Computed values

| crystal | space group | system | method | remark | result | experiment |
|---|---|---|---|---|---|---|
| BiInNi2 | P-6m2, hexagonal | neutral indium antisite on the bismuth site (In_Bi) (site 1 of 2), 36-atom cell | r²SCAN | - | average outward movement of the atoms coordinating the defect site -0.027 angstrom; max. displacement of host atoms 0.071 angstrom | - |
| 2H-stannic sulfide | - | cadmium on the tin site (Cd_Sn), 1 in 9 | HSE06 | - | computed maximum bandgap in the neighbourhood of the Fermi energy 1.762 eV; computed occupied-unoccupied gap 0.000 eV | SnS2 (P-3m1): band gap 2.1 eV (n-type) |
| Nb5Ta3Sc | Imm2, orthorhombic | - | LDA | doubtful: it includes the strain energy of another functional's geometry | ΔEf 0.10 eV/atom | - |
| Co3PdNi6 | P21/m | - | PBEsol | - | V/N 10.9 Å3/atom | - |
| hexagonal cesium trichlorovanadate(II) | P63/mmc, hexagonal | (11-20) facet, 10.8 Å film | HSEsol | not the ground state | computed VBM–CBM gap 2.58 eV | - |
| RuTiK2O6 | Fm-3m, cubic | neutral vacancy on the oxygen sublattice (V_O), 40-atom cell | r²SCAN | - | average outward movement of the atoms coordinating the defect site 0.138 angstrom; max. displacement of host atoms 0.173 angstrom | - |
| (101)-oriented FeTa5 surface | P4/mmm, tetragonal | 12.1 Å film | MS-B86bl | - | net spin moment 0.11 μ_B/atom | - |
| HgSnSe2 | R3m, rhombohedral | neutral tin antisite on the mercury site (Sn_Hg), 28-atom cell, from the pure elements | rVV10 | - | defect formation energy -1.40 eV | - |